First-principles data

Q: What does binary-encounter-Bethe (BEB) theory on Hartree-Fock orbitals with an ωB97M-V threshold give for gaseous V(NH2)2 (name: diamidovanadium) (remark: not checked against measurements; Hartree-Fock's electronic state may differ from DFT's)?
A: The total ionization cross section at an incident electron energy of 8 eV is 0.0613 Å², the total ionization cross section at an incident electron energy of 10 eV is 0.267 Å², the total ionization cross section at an incident electron energy of 12 eV is 0.905 Å², the total ionization cross section at an incident electron energy of 15 eV is 2.00 Å², the total ionization cross section at an incident electron energy of 20 eV is 3.97 Å² and the total ionization cross section at an incident electron energy of 30 eV is 6.58 Å².

Task: estimate the binary-encounter-Bethe (BEB) theory on Hartree-Fock orbitals with an ωB97M-V threshold result for gaseous Ru(chd) (name: (1,3-cyclohexadiene)ruthenium) (remark: not checked against measurements; Hartree-Fock's electronic state may differ from DFT's).
Answer: total ionization cross section at an incident electron energy of 8 eV 0.543 Å², total ionization cross section at an incident electron energy of 10 eV 1.65 Å², total ionization cross section at an incident electron energy of 12 eV 3.20 Å², total ionization cross section at an incident electron energy of 15 eV 5.93 Å², total ionization cross section at an incident electron energy of 20 eV 10.5 Å² and total ionization cross section at an incident electron energy of 30 eV 16.8 Å²

Task: estimate the binary-encounter-Bethe (BEB) theory on Hartree-Fock orbitals with an ωB97M-V threshold result for gaseous Mo(O2CH) (name: (formato)molybdenum) (remark: not checked against measurements; Hartree-Fock's electronic state may differ from DFT's).
Answer: total ionization cross section at an incident electron energy of 8 eV 0.0772 Å², total ionization cross section at an incident electron energy of 10 eV 0.385 Å², total ionization cross section at an incident electron energy of 12 eV 0.859 Å², total ionization cross section at an incident electron energy of 15 eV 2.00 Å², total ionization cross section at an incident electron energy of 20 eV 3.89 Å² and total ionization cross section at an incident electron energy of 30 eV 6.66 Å²

Task: estimate the binary-encounter-Bethe (BEB) theory on Hartree-Fock orbitals with an ωB97M-V threshold result for gaseous Zr(MeCp)2Me (name: methylbis(methylcyclopentadienyl)zirconium) (remark: not checked against measurements; Hartree-Fock's electronic state may differ from DFT's).
Answer: total ionization cross section at an incident electron energy of 8 eV 0.641 Å², total ionization cross section at an incident electron energy of 10 eV 1.91 Å², total ionization cross section at an incident electron energy of 12 eV 4.02 Å², total ionization cross section at an incident electron energy of 15 eV 7.30 Å², total ionization cross section at an incident electron energy of 20 eV 14.5 Å² and total ionization cross section at an incident electron energy of 30 eV 25.0 Å²

Task: estimate the binary-encounter-Bethe (BEB) theory on Hartree-Fock orbitals with an ωB97M-V threshold result for gaseous ZrMe2 (name: dimethylzirconium) (remark: not checked against measurements; Hartree-Fock's electronic state may differ from DFT's; a ground state's spin is unsure).
Answer: total ionization cross section at an incident electron energy of 8 eV 0.526 Å², total ionization cross section at an incident electron energy of 10 eV 1.26 Å², total ionization cross section at an incident electron energy of 12 eV 2.32 Å², total ionization cross section at an incident electron energy of 15 eV 3.88 Å², total ionization cross section at an incident electron energy of 20 eV 6.68 Å² and total ionization cross section at an incident electron energy of 30 eV 9.90 Å²

Q: What does binary-encounter-Bethe (BEB) theory on Hartree-Fock orbitals with an ωB97M-V threshold give for gaseous Ir(EtCp)2 (name: bis(ethylcyclopentadienyl)iridium) (remark: not checked against measurements; Hartree-Fock's electronic state may differ from DFT's)?
A: The total ionization cross section at an incident electron energy of 8 eV is 0.998 Å², the total ionization cross section at an incident electron energy of 10 eV is 2.11 Å², the total ionization cross section at an incident electron energy of 12 eV is 4.07 Å², the total ionization cross section at an incident electron energy of 15 eV is 7.65 Å², the total ionization cross section at an incident electron energy of 20 eV is 15.6 Å² and the total ionization cross section at an incident electron energy of 30 eV is 27.3 Å².

Task: estimate the binary-encounter-Bethe (BEB) theory on Hartree-Fock orbitals with an ωB97M-V threshold result for gaseous Zr(NMe2)2(OH)2 (name: bis(dimethylamido)dihydroxozirconium) (remark: not checked against measurements; Hartree-Fock's electronic state may differ from DFT's).
Answer: total ionization cross section at an incident electron energy of 8 eV 0.0487 Å², total ionization cross section at an incident electron energy of 10 eV 0.567 Å², total ionization cross section at an incident electron energy of 12 eV 1.24 Å², total ionization cross section at an incident electron energy of 15 eV 3.05 Å², total ionization cross section at an incident electron energy of 20 eV 7.70 Å² and total ionization cross section at an incident electron energy of 30 eV 14.9 Å²

Q: What does binary-encounter-Bethe (BEB) theory on Hartree-Fock orbitals with an ωB97M-V threshold give for gaseous Mo(MeCp)(CO)2 (name: dicarbonyl(methylcyclopentadienyl)molybdenum) (remark: not checked against measurements; its ionization threshold is unsure; Hartree-Fock's electronic state may differ from DFT's)?
A: The total ionization cross section at an incident electron energy of 8 eV is 0.126 Å², the total ionization cross section at an incident electron energy of 10 eV is 0.966 Å², the total ionization cross section at an incident electron energy of 12 eV is 2.35 Å², the total ionization cross section at an incident electron energy of 15 eV is 4.30 Å², the total ionization cross section at an incident electron energy of 20 eV is 8.67 Å² and the total ionization cross section at an incident electron energy of 30 eV is 15.8 Å².

Q: What does binary-encounter-Bethe (BEB) theory on Hartree-Fock orbitals with an ωB97M-V threshold give for gaseous InCl2(NMe3) (name: dichloro(trimethylamine)indium) (remark: not checked against measurements)?
A: The total ionization cross section at an incident electron energy of 8 eV is 0.0386 Å², the total ionization cross section at an incident electron energy of 10 eV is 0.350 Å², the total ionization cross section at an incident electron energy of 12 eV is 0.797 Å², the total ionization cross section at an incident electron energy of 15 eV is 2.92 Å², the total ionization cross section at an incident electron energy of 20 eV is 7.20 Å² and the total ionization cross section at an incident electron energy of 30 eV is 13.4 Å².

Task: estimate the binary-encounter-Bethe (BEB) theory on Hartree-Fock orbitals with an ωB97M-V threshold result for gaseous BH(NEt2) (name: (diethylamido)hydridoboron) (remark: not checked against measurements).
Answer: total ionization cross section at an incident electron energy of 8 eV 0.129 Å², total ionization cross section at an incident electron energy of 10 eV 0.471 Å², total ionization cross section at an incident electron energy of 12 eV 0.920 Å², total ionization cross section at an incident electron energy of 15 eV 1.95 Å², total ionization cross section at an incident electron energy of 20 eV 5.06 Å² and total ionization cross section at an incident electron energy of 30 eV 9.90 Å²

Q: What does binary-encounter-Bethe (BEB) theory on Hartree-Fock orbitals with an ωB97M-V threshold give for gaseous La(NH2) (name: amidolanthanum) (remark: not checked against measurements; its ionization threshold is unsure; Hartree-Fock's electronic state may differ from DFT's)?
A: The total ionization cross section at an incident electron energy of 8 eV is 3.55 Å², the total ionization cross section at an incident electron energy of 10 eV is 5.34 Å², the total ionization cross section at an incident electron energy of 12 eV is 6.68 Å², the total ionization cross section at an incident electron energy of 15 eV is 8.14 Å², the total ionization cross section at an incident electron energy of 20 eV is 9.62 Å² and the total ionization cross section at an incident electron energy of 30 eV is 10.7 Å².

Q: What does binary-encounter-Bethe (BEB) theory on Hartree-Fock orbitals with an ωB97M-V threshold give for gaseous Ru(CO)3(NMe3) (name: tricarbonyl(trimethylamine)ruthenium) (remark: not checked against measurements; Hartree-Fock's electronic state may differ from DFT's)?
A: The total ionization cross section at an incident electron energy of 8 eV is 0.129 Å², the total ionization cross section at an incident electron energy of 10 eV is 0.753 Å², the total ionization cross section at an incident electron energy of 12 eV is 1.69 Å², the total ionization cross section at an incident electron energy of 15 eV is 3.17 Å², the total ionization cross section at an incident electron energy of 20 eV is 7.10 Å² and the total ionization cross section at an incident electron energy of 30 eV is 14.4 Å².

Task: estimate the binary-encounter-Bethe (BEB) theory on Hartree-Fock orbitals with an ωB97M-V threshold result for gaseous NbH2 (name: niobium dihydride) (remark: not checked against measurements; its ionization threshold is unsure; Hartree-Fock's electronic state may differ from DFT's).
Answer: total ionization cross section at an incident electron energy of 8 eV 0.0696 Å², total ionization cross section at an incident electron energy of 10 eV 0.443 Å², total ionization cross section at an incident electron energy of 12 eV 1.22 Å², total ionization cross section at an incident electron energy of 15 eV 2.66 Å², total ionization cross section at an incident electron energy of 20 eV 4.39 Å² and total ionization cross section at an incident electron energy of 30 eV 6.13 Å²

Q: What does binary-encounter-Bethe (BEB) theory on Hartree-Fock orbitals with an ωB97M-V threshold give for gaseous Co(MeCp)2 (name: bis(methylcyclopentadienyl)cobalt) (remark: not checked against measurements; its ionization threshold is unsure; Hartree-Fock's electronic state may differ from DFT's)?
A: The total ionization cross section at an incident electron energy of 8 eV is 0.427 Å², the total ionization cross section at an incident electron energy of 10 eV is 1.36 Å², the total ionization cross section at an incident electron energy of 12 eV is 2.74 Å², the total ionization cross section at an incident electron energy of 15 eV is 4.96 Å², the total ionization cross section at an incident electron energy of 20 eV is 10.3 Å² and the total ionization cross section at an incident electron energy of 30 eV is 18.9 Å².

Task: estimate the binary-encounter-Bethe (BEB) theory on Hartree-Fock orbitals with an ωB97M-V threshold result for gaseous HfF2(NH3) (name: amminedifluorohafnium) (remark: not checked against measurements; Hartree-Fock's electronic state may differ from DFT's; the spin-orbit correction may lower a closed shell slightly too much).
Answer: total ionization cross section at an incident electron energy of 8 eV 0.890 Å², total ionization cross section at an incident electron energy of 10 eV 1.89 Å², total ionization cross section at an incident electron energy of 12 eV 2.66 Å², total ionization cross section at an incident electron energy of 15 eV 3.46 Å², total ionization cross section at an incident electron energy of 20 eV 4.83 Å² and total ionization cross section at an incident electron energy of 30 eV 7.21 Å²

Task: estimate the binary-encounter-Bethe (BEB) theory on Hartree-Fock orbitals with an ωB97M-V threshold result for gaseous SiMe2(NH2) (name: amidodimethylsilicon) (remark: not checked against measurements).
Answer: total ionization cross section at an incident electron energy of 8 eV 0.287 Å², total ionization cross section at an incident electron energy of 10 eV 0.696 Å², total ionization cross section at an incident electron energy of 12 eV 1.10 Å², total ionization cross section at an incident electron energy of 15 eV 2.15 Å², total ionization cross section at an incident electron energy of 20 eV 4.81 Å² and total ionization cross section at an incident electron energy of 30 eV 8.56 Å²

Task: estimate the binary-encounter-Bethe (BEB) theory on Hartree-Fock orbitals with an ωB97M-V threshold result for gaseous Sb(NH2) (name: amidoantimony) (remark: not checked against measurements; a ground state's spin is unsure).
Answer: total ionization cross section at an incident electron energy of 8 eV 0.0851 Å², total ionization cross section at an incident electron energy of 10 eV 0.676 Å², total ionization cross section at an incident electron energy of 12 eV 1.41 Å², total ionization cross section at an incident electron energy of 15 eV 2.64 Å², total ionization cross section at an incident electron energy of 20 eV 4.28 Å² and total ionization cross section at an incident electron energy of 30 eV 6.30 Å²

Q: What does binary-encounter-Bethe (BEB) theory on Hartree-Fock orbitals with an ωB97M-V threshold give for gaseous HfS (name: hafnium monosulfide) (remark: not checked against measurements; Hartree-Fock's electronic state may differ from DFT's)?
A: The total ionization cross section at an incident electron energy of 8 eV is 0.0876 Å², the total ionization cross section at an incident electron energy of 10 eV is 0.946 Å², the total ionization cross section at an incident electron energy of 12 eV is 2.53 Å², the total ionization cross section at an incident electron energy of 15 eV is 4.68 Å², the total ionization cross section at an incident electron energy of 20 eV is 7.07 Å² and the total ionization cross section at an incident electron energy of 30 eV is 9.34 Å².

Task: estimate the binary-encounter-Bethe (BEB) theory on Hartree-Fock orbitals with an ωB97M-V threshold result for gaseous Bi(NH2)2 (name: diamidobismuth) (remark: not checked against measurements).
Answer: total ionization cross section at an incident electron energy of 8 eV 0.235 Å², total ionization cross section at an incident electron energy of 10 eV 0.713 Å², total ionization cross section at an incident electron energy of 12 eV 1.42 Å², total ionization cross section at an incident electron energy of 15 eV 2.80 Å², total ionization cross section at an incident electron energy of 20 eV 4.90 Å² and total ionization cross section at an incident electron energy of 30 eV 7.73 Å²

Q: What does binary-encounter-Bethe (BEB) theory on Hartree-Fock orbitals with an ωB97M-V threshold give for gaseous Ru(PhEt)(chd) (name: (1,3-cyclohexadiene)(ethylbenzene)ruthenium) (remark: not checked against measurements; Hartree-Fock's electronic state may differ from DFT's)?
A: The total ionization cross section at an incident electron energy of 8 eV is 0.382 Å², the total ionization cross section at an incident electron energy of 10 eV is 1.52 Å², the total ionization cross section at an incident electron energy of 12 eV is 3.31 Å², the total ionization cross section at an incident electron energy of 15 eV is 7.13 Å², the total ionization cross section at an incident electron energy of 20 eV is 14.9 Å² and the total ionization cross section at an incident electron energy of 30 eV is 26.4 Å².

Q: What does binary-encounter-Bethe (BEB) theory on Hartree-Fock orbitals with an ωB97M-V threshold give for gaseous CrCp2 (name: bis(cyclopentadienyl)chromium) (remark: not checked against measurements; Hartree-Fock's electronic state may differ from DFT's)?
A: The total ionization cross section at an incident electron energy of 8 eV is 0.296 Å², the total ionization cross section at an incident electron energy of 10 eV is 1.02 Å², the total ionization cross section at an incident electron energy of 12 eV is 2.44 Å², the total ionization cross section at an incident electron energy of 15 eV is 4.64 Å², the total ionization cross section at an incident electron energy of 20 eV is 9.54 Å² and the total ionization cross section at an incident electron energy of 30 eV is 17.1 Å².

Q: What does binary-encounter-Bethe (BEB) theory on Hartree-Fock orbitals with an ωB97M-V threshold give for gaseous Ga(iPr)2 (name: diisopropylgallium) (remark: not checked against measurements)?
A: The total ionization cross section at an incident electron energy of 8 eV is 0.299 Å², the total ionization cross section at an incident electron energy of 10 eV is 0.832 Å², the total ionization cross section at an incident electron energy of 12 eV is 1.47 Å², the total ionization cross section at an incident electron energy of 15 eV is 3.17 Å², the total ionization cross section at an incident electron energy of 20 eV is 7.51 Å² and the total ionization cross section at an incident electron energy of 30 eV is 13.8 Å².

Q: What does binary-encounter-Bethe (BEB) theory on Hartree-Fock orbitals with an ωB97M-V threshold give for gaseous NbBr (name: niobium monobromide) (remark: not checked against measurements; Hartree-Fock's electronic state may differ from DFT's)?
A: The total ionization cross section at an incident electron energy of 8 eV is 0.160 Å², the total ionization cross section at an incident electron energy of 10 eV is 0.706 Å², the total ionization cross section at an incident electron energy of 12 eV is 1.76 Å², the total ionization cross section at an incident electron energy of 15 eV is 3.81 Å², the total ionization cross section at an incident electron energy of 20 eV is 6.30 Å² and the total ionization cross section at an incident electron energy of 30 eV is 8.82 Å².

Q: What does binary-encounter-Bethe (BEB) theory on Hartree-Fock orbitals with an ωB97M-V threshold give for gaseous RuMe2 (name: dimethylruthenium) (remark: not checked against measurements; Hartree-Fock's electronic state may differ from DFT's)?
A: The total ionization cross section at an incident electron energy of 8 eV is 0.0707 Å², the total ionization cross section at an incident electron energy of 10 eV is 0.407 Å², the total ionization cross section at an incident electron energy of 12 eV is 1.10 Å², the total ionization cross section at an incident electron energy of 15 eV is 2.58 Å², the total ionization cross section at an incident electron energy of 20 eV is 5.48 Å² and the total ionization cross section at an incident electron energy of 30 eV is 9.14 Å².